DFT results

Crystal  Symmetry  Case  Functional  Result
HfSiSe  P4/nmm  +2% (100) biaxial strain  r2SCAN meta-GGA  frequency of the lowest Γ-point optical mode (negative values denote imaginary frequencies) 87.48 cm-1
RbKMoCl4Br2  C2  +2.4% uniaxial strain along [001]  r2SCAN meta-GGA  first-shell Rb bond distance (max.) 3.741 Å; average lateral strain -0.716 %